Computed values

Formula & Symmetry & Functional & Result \\
\hline
BaSrSn$_3$ & Cmcm, No. 63 & r2SCAN & partial DOS of Ba 5d states at E$_F$ per eV and Ba atom 0.29; partial DOS of Sr 4d states at E$_F$ per eV and Sr atom 0.29; partial DOS of Sn 5s states at E$_F$ per eV and Sn atom 0.052; partial DOS of Sn 5p states at E$_F$ per eV and Sn atom 0.30 \\
Mg$_8$Sn$_2$Bi & C2/m, No. 12 & r2SCAN & partial DOS of Sn 5s states at E$_F$ per eV and Sn atom 0.030; partial DOS of Sn 5p states at E$_F$ per eV and Sn atom 0.27; partial DOS of Bi 6s states at E$_F$ per eV and Bi atom 0.020; partial DOS of Bi 6p states at E$_F$ per eV and Bi atom 0.24 \\
elemental lead & Im$\bar{3}$m, No. 229 & r2SCAN & partial DOS of Pb 6s states at E$_F$ per eV and Pb atom 0.053; partial DOS of Pb 6p states at E$_F$ per eV and Pb atom 0.51 \\
CaRu2GeN & Cmcm & r2SCAN & partial DOS of Ca 3d states at E$_F$ per eV and Ca atom 0.25; partial DOS of Ru 4d states at E$_F$ per eV and Ru atom 0.85; partial DOS of Ge 4s states at E$_F$ per eV and Ge atom 0.041; partial DOS of Ge 4p states at E$_F$ per eV and Ge atom 0.19; partial DOS of N 2p states at E$_F$ per eV and N atom 0.23 \\
Sc$_4$Ru$_2$CuZn & R$\bar{3}$m, No. 166 & r2SCAN & partial DOS of Sc 3d states at E$_F$ per eV and Sc atom 0.57; partial DOS of Ru 4d states at E$_F$ per eV and Ru atom 0.30; partial DOS of Cu 3d states at E$_F$ per eV and Cu atom 0.13; partial DOS of Zn 3d states at E$_F$ per eV and Zn atom 0.014 \\
La$_2$Mg$_5$ & Ibam, No. 72 & r2SCAN & partial DOS of La 5d states at E$_F$ per eV and La atom 0.96; partial DOS of La 4f states at E$_F$ per eV and La atom 0.082 \\
Y$_2$Pd$_3$Al$_5$ & Cmc2$_1$, No. 36 & r2SCAN & partial DOS of Y 4d states at E$_F$ per eV and Y atom 0.66; partial DOS of Pd 4d states at E$_F$ per eV and Pd atom 0.14; partial DOS of Al 3p states at E$_F$ per eV and Al atom 0.34 \\
L10 PdPt & P4/mmm, No. 123 & r2SCAN & partial DOS of Pd 4d states at E$_F$ per eV and Pd atom 1.49; partial DOS of Pt 5d states at E$_F$ per eV and Pt atom 1.61 \\